First-principles data

As₂BiHf₃Ru₃ (P3), +3% (0001) biaxial strain
functional: MACE-MPA-0 (machine-learned potential)
volume: 17.9 Å³ per atom

Pb2FeH6 (Fm-3m)
functional: HSE06 hybrid DFT
computed smallest direct gap: 2.409 eV

FSbSe₂Sr, two-dimensional (2D) nanosheet
functional: r2SCAN meta-GGA
remark: doubtful: the gap is so narrow that the bands may be crossed or inverted
computed smallest direct gap: 0.085 eV

AgS (F4̄3m)
functional: DFT (PBEsol)
volume: 21.7 Å³ per atom

InLaOTe (R3m)
functional: MACE-MPA-0 (machine-learned potential)
shear modulus (Hill average): 19.28 GPa
Young's modulus (Hill average): 51.64 GPa
elastic constant C11: 101.1 GPa
elastic constant C12: 59.12 GPa
elastic constant C13: 24.83 GPa
elastic constant C33: 77.60 GPa

Cu₂GaInO₄ (P6̄m2), +1.5% axial strain in the [0001] direction
functional: BLYP+D3(BJ)
computed band gap: 0.25 eV

C₃GeSi₃Sn (Pmm2)
functional: TPSS
density of states within about 0.2 eV of the Fermi level: 0.154 states/eV per atom

Au₂CoCuSn₄ (P2/m), +1.5% axial strain in the [001] direction
functional: SevenNet-l3i5 (machine-learned potential)
volume: 20.7 Å³ per atom

diamond-cubic Si (Fd-3m), at 1.5 GPa
functional: DFT (PBEsol)
static dielectric constant: 13.3
measured: Si (Fd-3m) at ambient pressure: static permittivity 11.9 (bulk)

SnMgTe2 (R-3m), at 3 GPa
functional: DFT-LDA
density of states within about 0.2 eV of the Fermi level: 0.083 states/eV per atom

LiO₃Ta (Pnma)
functional: DFT (PBE)
energy relative to the R3c structure: 108.4 meV/atom

Ag₂Al₂Se₃Te (C2)
functional: DFT (PBE)
volume: 26.7 Å³ per atom